Formula  Space group  System  Method  Remark  Result
Mg3 Pd1  -  (11-20) slab, about 12 Å thick, with lithium in place of the outermost magnesium  PBEsol  -  work function 3.3 eV
Cu3VS4  I-42m  Mo substituting for V, 1 in 4  LDA  doubtful: the moment doesn't fit the electron count, so bands are partly filled on this k-mesh  net spin moment of the cell 0.704 μB; largest spin moment on one atom 0.274 μB
Co1 Si31  P1  dopants on mutually distant sites  PET-OMat-S (machine-learned potential)  doubtful: a label or description may not fit the structure that was computed  interaction energy of the pair (negative for attraction) 0.196 eV
(101)-oriented Ag1 In8 surface  I4/mmm  d_slab = 8.2 Å  r2SCAN  -  mean distance to the nearest neighbour 2.955 Å; distance between the film's outermost nuclei 6.287 Å; shortest distance between two atoms 2.924 Å
Ga1 La1 Pd1  P-6m2  In on the Ga site, 1 in every 12 substituted  HSE06  -  density of states within about 0.4 eV of the Fermi level 0.614 states/eV per atom
(100)-oriented Br1 Cl5 Pt1 Tl2 surface  I4mm  d_slab = 6.9 Å  HSE06  -  electron affinity 4.7 eV
(100)-oriented Co1 Pd3 surface  I4/mmm  d_slab = 3.8 Å  PBEsol+SOC  -  work function 5.0 eV
Hf3 Se5 Sn2 Te5  P1  neutral Te monovacancy (site 3 of 5), periodic cell with 30 atoms  r²SCAN+D3(BJ)  -  mean outward shift of the defect site's first shell of neighbours 0.387 Å; largest shift of a host atom 0.418 Å
Cd6 S7 Zn1  I-4m2  neutral Zn on the Cd site (site 1 of 3), periodic cell with 28 atoms  r²SCAN+D3(BJ)-ATM  -  calculated widest gap near the Fermi level 1.650 eV; calculated gap between filled and empty levels 1.650 eV
MnC2O6  R-3  sheet, 1 layer  r2SCAN  -  calculated band gap 2.4 eV
(100)-oriented Ba1 Co1 O8 Te2 surface  C2/m  d_slab = 12.7 Å  HSE06  -  calculated band gap 2.0 eV
In1 Mg1 Pt1  -  (100) slab, about 14 Å thick, with aluminum in place of the outermost indium  r2SCAN  -  work function 3.8 eV